First-principles data

gaseous Pt(Me-amd), name: (N,N'-dimethylacetamidinato)platinum by ωB97M-V//ωB97X-D3(BJ) (remark: not checked against measurements) → adiabatic electron affinity (the anion is rearranged) 1.74 eV